Calculated properties

RbCaBiBr6 (#149) by r2SCAN+rVV10 → ab-plane hole mass 10 mₑ, m_h* along c 7.0 mₑ